{"formula": "amorphous In-Ga-Zn oxide (In:Ga:Zn = 1:1:2)", "case": "90 O atoms, defect-free, quenched sample 8", "xc": "r2SCAN meta-GGA", "remark": "not checked against measurements; a learned potential made the glass", "σ of the initial-state O 1s CLS over atoms [eV]": 0.35, "minimum initial-state O 1s binding energy shift relative to the mean [eV]": -0.94, "ΔBE_max(O 1s) (initial-state approximation, referenced to the site average) [eV]": 0.78}
{"formula": "amorphous-phase In2O3", "case": "108 O atoms, quenched structure 5, no defects", "xc": "r2SCAN meta-GGA", "remark": "not checked against measurements; a learned potential made the glass", "σ of the initial-state O 1s CLS over atoms [eV]": 0.31, "minimum initial-state O 1s binding energy shift relative to the mean [eV]": -0.77, "ΔBE_max(O 1s) (initial-state approximation, referenced to the site average) [eV]": 0.71}